{"compound": "cubic BaFeO3", "method": "r²SCAN+rVV10", "calculated energy gap [eV]": 0.00}